First-principles data

AuBa2Se(100) (space group Pmmn, #59) (9.1 Å film) was studied in r2SCAN, where its E_vac − E_F equals 2.34 eV.
Within r2SCAN, BiKS2(10-10) (space group P-3m1, #164) (3.5 Å film) is found to have an E_vac − E_F of 5.11 eV.
Ni2LaSi2(100) (space group P4/nmm, #129) (4.0 Å film) was studied in HSE06, where its E_vac − E_F equals 3.59 eV.
Within PBEsol, AuCu3-type Ir3U(111) (11.6 Å film) is found to have an E_vac − E_F of 4.35 eV.
The (11-20) surface of MgTi5 (space group P-6m2) (8.8 Å film) was studied in r2SCAN, where its E_vac − E_F equals 3.37 eV.
Within PBEsol, In9Rh2(001) (space group P2_1/c, #14) (9.7 Å film) is found to have an E_vac − E_F of 4.15 eV.
The (010) surface of Ni7In3 (space group C2/m) (5.7 Å film) was studied in HSE06, where its E_vac − E_F equals 4.31 eV.
Within HSE06, the (001) surface of Mg3MoN3 (space group Cmcm) (8.9 Å film) is found to have an E_vac − E_F of 3.09 eV.
A (100) film of Ag3Au8 (about 13 Å thick ({510} on the underlying cubic axes), with Pt for the outermost Au) was studied in r2SCAN, where its E_vac − E_F equals 5.06 eV.
WTa2Zr2C5(100) (space group C2/m, #12) (13.8 Å film) was studied in PBEsol, where its E_vac − E_F equals 4.32 eV.
The (101) surface of PtAu4 (space group I4/m) (10.3 Å film) was studied in r2SCAN+SOC, where its E_vac − E_F equals 5.21 eV.
The (110) surface of TiTa2 (space group I4/mmm) (9.3 Å film) was studied in HSE06, where its E_vac − E_F equals 4.91 eV.
Within r2SCAN, Mo2VTiN4(11-20) (space group P3m1, #156) (7.0 Å film) is found to have an E_vac − E_F of 3.78 eV.
AuBaO2(110) (space group C2/m, #12) (8.8 Å film) was studied in PBEsol, where its E_vac − E_F equals 5.02 eV.
Within PBEsol, V4MgS8(001) (space group F-43m, #216) (14.6 Å film) is found to have an E_vac − E_F of 5.50 eV.
In5Ag4(100) (space group C2/m, #12) (10.0 Å film) was studied in PBEsol, where its E_vac − E_F equals 4.14 eV.
IrMoTi3(001) (space group Cmcm, #63) (4.4 Å film) was studied in r2SCAN+SOC, where its E_vac − E_F equals 4.33 eV.
Within r2SCAN, AuRbCsP(110) (space group Ama2, #40) (12.2 Å film) is found to have an E_vac − E_F of 1.87 eV.
Co2CaB2N(100) (space group I4/mmm, #139) (3.4 Å film) was studied in r2SCAN, where its E_vac − E_F equals 3.83 eV.
Within PBEsol, a (110) film of NbTaTi3 (about 10 Å thick (on the ordered crystal's own axes), with Sc for the outermost Nb) is found to have an E_vac − E_F of 3.39 eV.
Within LDA, Ga2Ru(001) (space group Fddd, #70) (6.5 Å film) is found to have an E_vac − E_F of 4.48 eV.
Within r2SCAN, the (100) surface of Cu2GeSeTe2 (space group Imm2) (8.5 Å film) is found to have an E_vac − E_F of 5.09 eV.
Within PBEsol, ordered W0.5Mo0.5Ge(11-20) (space group P-6m2, #187) (11.1 Å film) is found to have an E_vac − E_F of 4.45 eV.
Within PBEsol, ordered CoSn0.5Ge0.5(001) (space group P2_1/c, #14) (5.4 Å film) is found to have an E_vac − E_F of 4.52 eV.
RhMnTe(110) (space group F-43m, #216) (6.4 Å film) was studied in r2SCAN, where its E_vac − E_F equals 4.43 eV.
Fe2YGeP(100) (space group I4mm, #107) (7.7 Å film) was studied in HSE06 (remark: doubtful), where its E_vac − E_F equals 4.00 eV.
RuTa2Sc(100) (space group Immm, #71) (9.5 Å film) was studied in PBEsol, where its E_vac − E_F equals 3.62 eV.
MoTi2Mg(110) (space group P4/mmm, #123) (4.5 Å film) was studied in optPBE-vdW, where its E_vac − E_F equals 4.20 eV.
Within HSE06, ScSrAs(100) (space group P4/nmm, #129) (19.1 Å film) is found to have an E_vac − E_F of 3.12 eV.
Within WC, a (110) film of Pd2ScY (about 7 Å thick, with Pt for the outermost Pd) is found to have an E_vac − E_F of 3.05 eV.
PtNb2(101) (space group I4/mcm, #140) (8.0 Å film) was studied in PBEsol, where its E_vac − E_F equals 4.36 eV.
Within LDA, NiPd5(110) (space group P4/mmm, #123) (5.8 Å film) is found to have an E_vac − E_F of 5.31 eV.